DFT results

We ran rev-vdW-DF2//r²SCAN+rVV10 on the reaction aniline → NHPh* + H* (by N-H scission, opening one of the surface's Si-Si bonds) on Si(100)-(2×1) surface with one OH and one H per dimer and all OH groups aligned on one side of the row (1.18 nm² cell) (remark: not checked against measurements) and found that its reaction energy (from the separated reactants to the adsorbed products, with the surface annealed) is -0.73 eV.
When an isolated pair of neutral Cd and Ir atoms (lowest electronic state found, head-on collision, by centre-of-mass energy) is calculated with scalar-relativistic PBE0 (remark: not checked against measurements; lacks spin-orbit coupling, which matters here), the distance of closest approach (at 1 eV) is 2.116 Å, the distance of closest approach (at 3 eV) is 1.979 Å, the distance of closest approach (at 10 eV) is 1.764 Å, the distance of closest approach (at 30 eV) is 1.517 Å and the distance of closest approach (at 100 eV) is 1.237 Å.
When β-Ga2O3 (C2/m) with Zr on 8.33% of the Ga sites (3.2×10²¹ cm⁻³) (periodic array of neutral dopants, site beside 6 O, at the undoped r2SCAN lattice, no spin-orbit coupling) is calculated with HSE06 on r²SCAN geometries (remark: this method missed its lab check), the computed change in the band gap (undoped host with as many electrons in jellium) is -0.297 eV, the rise of the absorption edge (undoped host with as many electrons in jellium) is 1.768 eV, the optical effective mass (undoped host with as many electrons in jellium) is 0.539 m_e and the unscreened plasma energy (undoped host with as many electrons in jellium) is 2.85 eV.
When polar orthorhombic (Pca21) HfO2 with Gd on 3.12% of the cation sites and Ta on 3.12% of the cation sites (stress-free, one quasi-random Hf30GdTaO64 cell) is calculated with DFT-LDA (remark: not checked against measurements), the mean optical permittivity is 5.18.
We ran r²SCAN on an In atom (bonded to 5 O at 2.03 to 2.42 Å) in reduced-density amorphous InGaZnO4 (ρ = 5.24 g cm⁻³) (defect-free, quenched sample 2) (remark: such values missed their lab check, which had only other elements; a learned potential made the glass) and found that its quadrupole coupling C_Q of ¹¹⁵In is -319 MHz and its field-gradient asymmetry η is 0.65.
We ran PBE0-D3(BJ) on gaseous Zr(NMe2)3(NEtMe) and found that its dipole moment is 0.37 D, its HOMO energy is -5.70 eV, its computed HOMO-LUMO gap is 5.41 eV, its zero-point energy is 926.7 kJ/mol, its standard entropy at 298 K is 651 J/(mol K) and its harmonic wavenumber of the strongest infrared band is 2959 cm-1.
When substitutional Ir on the Ti site in amorphous Ti42C17N41 (mean over sites) is calculated with RPBE on r²SCAN geometries (remark: not checked against measurements; a learned potential made the glass; sites were chosen for an easy hop of the host's atom), the barrier to hop into a neighbouring Ti vacancy is 0.92 eV.
We ran ωB97M-V//ωB97X-D3(BJ) on the gas-phase dissociative electron attachment e⁻ + MoO2MeCl → Mo(O)MeCl⁻ + O (remark: not checked against measurements; unsure, as CCSD(T) disagrees) and found that its thermochemical threshold energy at 0 K is 4.51 eV.
When P on Al's site in wurtzite AlN (P63mc) (neutral, 1e20 defects/cm³, averaged over directions) is calculated with HSE06 (partly with r²SCAN force constants) + T-matrix and Boltzmann transport (remark: the same calculation in r2SCAN missed its lab check), the reduction of the lattice thermal conductivity at 300 K is 59 % and the added thermal resistivity at 300 K is 4.3 m K/kW.
When polar orthorhombic (Pca21) ZrO2 with Gd on 12.5% of the cation sites and Nb on 12.5% of the cation sites (stress-free, one quasi-random Zr24Gd4Nb4O64 cell, uniform polarization reversal through the tetragonal structure) is calculated with r²SCAN+rVV10 (remark: not checked against measurements), the switching barrier is 18.9 meV per formula unit, the energy of the reversed state relative to the start, with the dopants left in place is -3.7 meV per formula unit and the spontaneous polarization (half the charge switched along c) is 51.9 μC/cm².
When the gas-phase reaction Fe(dmap)2 → Fe(dmap) + dmap (dmap: 1-dimethylamino-2-propoxo) is calculated with a collision-limit estimate on ωB97M-V//PBE0-D3(BJ) (remark: not checked against measurements; the functionals disagree widely; a ground state's spin is unsure), the log10 of an upper bound on the high-pressure rate constant in s⁻¹ (200 °C) is -31.1, the log10 of an upper bound on the high-pressure rate constant in s⁻¹ (300 °C) is -22.0 and the log10 of an upper bound on the high-pressure rate constant in s⁻¹ (400 °C) is -15.5.
We ran PBE0-D3(BJ)//ωB97X-D3(BJ) on the gas-phase dissociation GaMe2(NSi2H6) → GaMe(NSi2H6) + CH3 (remark: not checked against measurements) and found that its bond dissociation energy at 0 K is 3.16 eV.
When tetragonal Hf0.5Zr0.5O2:In,Ta (P42/nmc, 12.5% In and 12.5% Ta relative to all cations) (stress-free, one quasi-random Hf12Zr12In4Ta4O64 cell) is calculated with r²SCAN+rVV10 (remark: not checked against measurements; the tetragonal cell is distorted, and is tetragonal only on average), the Hill bulk modulus is 170 GPa and the Hill shear modulus is 54 GPa.
When the reaction CH3CCH* → CH3CC* + H* on Mo(110) is calculated with harmonic transition-state theory on rev-vdW-DF2 (remark: this method missed its lab check on barriers), the log10 of the forward rate constant in s⁻¹ (200 °C) is 3.3, the log10 of the forward rate constant in s⁻¹ (300 °C) is 5.1, the log10 of the forward rate constant in s⁻¹ (400 °C) is 6.3, the log10 of the backward rate constant in s⁻¹ (300 °C, per site at unit coverages) is 3.8 and the log10 of the reaction probability per collision from the gas (300 °C) is 0.0.
We ran r²SCAN+rVV10 on polar orthorhombic HfO2 (space group 29) with cation-site Sc at 6.25% and compensating O vacancies on 1.56% of the O sublattice (stress-free, one quasi-random Hf30Sc2O63 cell) (remark: not checked against measurements) and found that its mean optical permittivity is 4.70.
We ran r²SCAN+rVV10 on the reaction Hf(C2H5)* + F* + Zn(C2H5)2(g) → Hf(C2H5)2* + ZnF(C2H5)(g) at a top Hf atom (originally bonded to already come out onto the surface, 6.3 Å from its site, and has 6 F) on fluorine-terminated m-HfO2(-111) with a F surface density of 18.3 nm⁻² (in a rebuilt form of the surface, 1.31 nm² cell) (remark: not checked against measurements; the surface has many rebuilt forms, and lower ones may exist; the surface is metastable, as it has a lower form) and found that its reaction energy of the ligand's uptake is 1.20 eV.
When a shorted capacitor of polar (Pca21) Hf0.5Zr0.5O2 (111) between Ru(0001) electrodes (6 cation planes thick, ordered alloy, hcp Ru strained to fit the film, abrupt single-domain model, polarization counted from cubic fluorite, with 1/2 O added and 1/2 H added for each outermost cation at its top interface, polarized toward the top interface) is calculated with PBEsol with a finer k-mesh on r²SCAN+rVV10 geometries (remark: not checked against measurements; the film became distorted at an interface; includes any change in the interface's reconstruction), the energy change from the stoichiometric interface (relative to O2 and H2 at 0 K, uncorrected) is -3.26 eV per OH added.
We ran RPBE//r²SCAN+rVV10 on the reaction Ti* + 2 Al(CH3)3(g) → [2 Al in Ti's place, with 2 CH3 adsorbed]* + Ti(CH3)4(g) at a top Ti atom (originally bonded to 5 O) on anatase TiO2(101) without adsorbates (1.55 nm² cell) (remark: not checked against measurements; a state may be metastable) and found that its reaction energy of the conversion is -0.02 eV.
When gaseous WCl2 (name: tungsten dichloride) is calculated with r²SCAN-D4//ωB97X-D3(BJ) (remark: the singlet is spin-contaminated, so the true gap may differ much; a ground state's spin is unsure), the electronic energy of the singlet relative to the quintet is 0.49 eV.
We ran RPBE//rev-vdW-DF2 on the loss of one H atom from adsorbed CH3CH2CH3 to the Al/Ni-terminated NiAl(110) surface, leaving CH3CH2CH2* and H* and found that its energy of the transition state relative to the gas-phase reactant is 1.83 eV.
We ran r²SCAN+rVV10 on a Cl atom (bonded to Hf of the surface) of reacted HfCl4 (split into Cl3Hf (on Hf and O) and Cl (on Hf)) on (-111)-oriented monoclinic HfO2 after surface hydroxylation (2.3 × 10¹⁴ terminal and 2.3 × 10¹⁴ bridging OH groups/cm²) (coverage 0.76 per nm²) (remark: other products may be lower) and found that its bond length Cl-Hf (to the surface) is 2.44 Å and its height above the adsorbate-free surface's top heavy atom is 0.8 Å.
We ran r²SCAN + spin-orbit coupling + Boltzmann transport with a constant mean free path on hexagonal NiSb (r2SCAN structure) (remark: not checked against measurements) and found that its transverse orbital magnetoresistance Δρ/ρ (averaged over three axes, with field times mean free path at 100 T nm) is 1.2 %, its transverse orbital magnetoresistance Δρ/ρ (averaged over three axes, with field times mean free path at 1000 T nm) is 35 %, its longitudinal orbital magnetoresistance Δρ/ρ (averaged over three axes, with field times mean free path at 100 T nm) is 0.37 % and its longitudinal orbital magnetoresistance Δρ/ρ (averaged over three axes, with field times mean free path at 1000 T nm) is 8.1 %.
When the reaction CH2C* → CH2* + C* on N-terminated ε-TaN(10-11) is calculated with RPBE//rev-vdW-DF2 (remark: not checked against measurements), the reaction energy (each species adsorbed separately) is 0.49 eV.
We ran r²SCAN+rVV10 on the reaction [C3H9O3Si]* + HfCp(NMe2)3 → NMe2* + [C3H9O3Si]Hf(C5H5)(NMe2)2* (HfCp(NMe2)3 = (cyclopentadienyl)tris(dimethylamido)hafnium) at a full inhibitor layer of trimethoxy(phenyl)silane (bound by SiPh(OMe)3 → SiC9H13O3* + ½ H2; 1.3 per nm²) on clean W(110) surface (1.48 nm² cell) and found that its Bader charge of the reacting W atom at the transition state is 0.15 e, its Bader charge of the reacting O atom at the transition state is -1.37 e, its Bader charge of the reacting Hf atom at the transition state is 2.42 e and its Bader charge of the reacting N atom at the transition state is -1.16 e.
We ran r²SCAN+rVV10 on calcium-doped wurtzite ZnO (25% of cation sites) ((0001) film at -1% biaxial strain, one quasi-random Zn36Ca12O48 cell) (remark: not checked against measurements) and found that its electromechanical coupling kt² is 18.2 %.
When Pca2₁ HfO2 with 6.25% Ce on the cation sites ((001) film at 0% biaxial strain, one quasi-random Hf30Ce2O64 cell, uniform polarization reversal with oxygen crossing the cation planes, through Pbcm) is calculated with DFT-LDA (remark: the same calculation in r2SCAN+rVV10 missed its lab check; real films switch at far lower fields), the intrinsic coercive field from the path's steepest slope (forward) is 19.4 MV/cm and the intrinsic coercive field from the path's steepest slope (backward) is 19.4 MV/cm.
We ran GGA-PBEsol on an adsorbed tungsten cluster of 6 atoms on clean TiN(100) (unreacted with the surface) (remark: the same calculation in r2SCAN+rVV10 missed its lab check; a larger cell may hold a lower, longer shape) and found that its energy of the heaped or upright form less the flat-lying form is 0.31 eV.
We ran rev-vdW-DF2 on an ordered monolayer of the thiol C12H26S (R-SH → RS* + ½ H2, R = dodecyl) on bare Ag(111) (5.56 molecules per nm², 2 per cell) (remark: not checked against measurements; without the metal adatoms that real thiolates bind) and found that its reaction energy per molecule (from the uncoated surface and the gas, negative if favourable) is -1.62 eV and its reaction energy per area (from the uncoated surface and the gas, negative if favourable) is -9.0 eV/nm².
We ran PBE0-D3(BJ) on r²SCAN+rVV10 geometries on the reaction Si-C + H2 → Si-H + H-C of one molecule with one Si-C bond in hydrogenated amorphous silicon carbonitride (a-SiCN:H, 39 at.% H, Si36N22C28H54 cell) (at one 1.92 Å bond picked as typical, with the attacked Si bonded to 2 N and 2 C, and the leaving C to 4 Si at angles of 98°, 106° and 108° to the bond) (remark: the glass is a bond-switching model) and found that its computed gap of the cell at Γ (before the molecule comes) is 5.46 eV, its computed gap of the cell at Γ (with the molecule beside it, before it reacts) is 5.51 eV, its computed gap of the cell at Γ (at the transition state) is 5.03 eV and its computed gap of the cell at Γ (in the product) is 5.50 eV.
We ran ωB97X-D3(BJ) on gaseous CuCp(C2H4) (name: (cyclopentadienyl)(ethylene)copper) and found that its Hirshfeld charge on the Cu atom is 0.43 e, its Hirshfeld charge on the cyclopentadienyl ligand is -0.39 e and its Hirshfeld charge on the ethylene ligand is -0.04 e.
When the sublimation La2(C4H14NSi2)6(s) → La2(C4H14NSi2)6(g) (C4H14NSi2 has SMILES C[SiH](C)[N-][SiH](C)C) (molecular crystal, space group P-1, 2 formula units per primitive cell) is calculated with rev-vdW-DF2 (remark: this method missed its lab check on differences between like compounds), the change in zero-point energy on sublimation is -3.2 kJ/mol.
We ran r²SCAN-D4/SMD//B3LYP-D4 on hydrolysis of the Zr–N bond by liquid water in the Zr(OH)3-NHZr(OH)3 cluster model of an oxidized zirconium nitride surface (3 further explicit waters, in pure water, hydrolysis) (remark: this method missed its lab check; rough, as its top isn't a saddle; the metal has fewer neighbors than in many solids, so may react far more easily than its film; the metal may hold too few waters; ωB97M-V's barriers on metals are below measured ones; forms with a further bridge, which can be much lower, were left out) and found that its Gibbs energy barrier at 25 °C (largest rise from the reactants or any minimum reached first) is 40.9 kJ/mol and its log10 of the Eyring rate per bond in s⁻¹ (25 °C, in pure water) is 5.6.